Relaxed structures from a DFT study of a free-standing 1.01 nm diameter [0001] nanowire of NbSi2 (P6222); 36 atoms per repeat

They can include metastable forms, forms that only their symmetry keeps from distorting, and reference structures, such as a clean host or a free molecule. Many lattices were held, and may come from another functional.

A wire (12 Nb and 24 Si atoms), relaxed in PBEsol:
36
Lattice="6.5891 0 0 0 20.8 0 0 -10.4 18.0133" pbc="T F F"
Nb 5.387 5.614 4.672
Si 3.269 4.322 5.089
Si 1.079 6.511 5.124
Si 5.349 3.205 5.798
Si 5.51 7.907 5.929
Nb 3.212 2.066 6.514
Nb 1.037 4.198 6.521
Nb 3.295 6.667 6.465
Nb 1.203 8.747 6.481
Si 5.494 5.513 7.279
Si 4.97 0.668 7.565
Si 3.28 4.358 7.848
Si 3.32 9.031 7.808
Si 1.083 1.828 7.928
Si 1.095 6.539 7.871
Nb 5.473 3.168 8.544
Nb 5.552 7.854 8.631
Si 3.286 1.881 9.137
Si 1.24 8.977 9.13
Si 1.109 4.277 9.208
Si 3.309 6.624 9.156
Si 6.132 0.655 9.53
Si 5.48 5.487 9.907
Nb 1.116 6.616 10.535
Nb 3.377 8.926 10.475
Nb 3.295 4.307 10.554
Nb 1.323 2.032 10.663
Si 5.55 2.997 11.218
Si 5.506 7.821 11.388
Si 3.303 6.746 11.946
Si 3.553 2.044 12.048
Si 1.039 4.386 12.02
Si 1.62 8.714 12.211
Nb 5.267 5.349 12.579
Si 0.457 7.019 13.205
Si 3.036 4.143 13.26

A wire (12 Nb and 24 Si atoms), relaxed in r2SCAN:
36
Lattice="6.5891 0 0 0 20.8 0 0 -10.4 18.0133" pbc="T F F"
Nb 5.391 5.615 4.626
Si 3.295 4.305 5.065
Si 1.057 6.557 5.097
Si 5.371 3.207 5.744
Si 5.532 7.908 5.877
Nb 3.258 2.05 6.486
Nb 1.054 4.218 6.51
Nb 3.295 6.676 6.451
Nb 1.198 8.787 6.458
Si 5.496 5.512 7.258
Si 4.816 0.571 7.763
Si 3.302 4.357 7.842
Si 3.294 9.062 7.811
Si 1.145 1.835 7.87
Si 1.093 6.559 7.863
Nb 5.497 3.127 8.525
Nb 5.535 7.853 8.609
Si 3.272 1.882 9.144
Si 1.218 9.022 9.102
Si 1.114 4.297 9.204
Si 3.287 6.63 9.155
Si 6.389 0.555 9.376
Si 5.475 5.48 9.887
Nb 3.331 8.958 10.475
Nb 3.295 4.298 10.568
Nb 1.092 6.653 10.561
Nb 1.378 2.05 10.726
Si 5.584 2.976 11.208
Si 5.444 7.867 11.353
Si 3.317 6.74 11.949
Si 1.005 4.406 12.033
Si 3.639 2.056 12.145
Si 1.773 8.591 12.394
Nb 5.211 5.285 12.594
Si 0.2 7.202 13.214
Si 2.95 4.052 13.298

A wire (12 Nb and 24 Si atoms, net moment 0.8 μB), relaxed in r2SCAN:
36
Lattice="6.5891 0 0 0 20.8 0 0 -10.4 18.0133" pbc="T F F"
Nb 5.393 5.615 4.626
Si 3.294 4.305 5.065
Si 1.057 6.556 5.097
Si 5.372 3.207 5.744
Si 5.532 7.909 5.878
Nb 3.258 2.049 6.485
Nb 1.055 4.219 6.509
Nb 3.295 6.675 6.452
Nb 1.196 8.787 6.458
Si 5.496 5.512 7.258
Si 4.816 0.571 7.763
Si 3.302 4.357 7.841
Si 3.295 9.062 7.812
Si 1.144 1.835 7.87
Si 1.093 6.559 7.862
Nb 5.497 3.128 8.525
Nb 5.535 7.853 8.608
Si 3.272 1.882 9.143
Si 1.218 9.022 9.102
Si 1.113 4.297 9.204
Si 3.288 6.631 9.154
Si 6.39 0.555 9.375
Si 5.476 5.481 9.887
Nb 3.332 8.958 10.475
Nb 3.295 4.298 10.569
Nb 1.092 6.653 10.56
Nb 1.378 2.05 10.727
Si 5.584 2.977 11.208
Si 5.445 7.866 11.353
Si 3.317 6.74 11.949
Si 1.006 4.405 12.033
Si 3.639 2.056 12.145
Si 1.773 8.591 12.394
Nb 5.211 5.285 12.595
Si 0.2 7.202 13.214
Si 2.95 4.052 13.298
